Calculated properties

Compound; Case; Method; Remark; Result
OH-terminated amorphous InGaZnO4 (6.9 OH nm⁻²); reaction O-H* + SnBr4 → O-SnBr3* + HBr (first ligand exchange), 1.16 nm² surface cell; RPBE//r2SCAN+rVV10; "not checked against measurements; one patch of a glass that a learned potential made"; "adsorption energy before reaction (negative if bound) 0.12 eV; reaction energy (from the separated reactants to the separated products, at the best site found) 1.12 eV"
pristine Cu(111); one impact of a neutral 25 eV Ne atom, projectile launched perpendicular to the surface, aimed to miss one top-layer copper atom by 0.71 Å and another by 1.90 Å, 0 K target, depths taken from the highest host atom, negative above it; r2SCAN molecular dynamics; "the pseudopotentials make the closest collision's repulsion too low; one trajectory, not a mean"; gain in potential energy (at 533.2 fs) 3.72 eV